First-principles data

When Mg2BeSe2Te in P3m1 is calculated with r2SCAN, the volume is 25.1 Å³ per atom.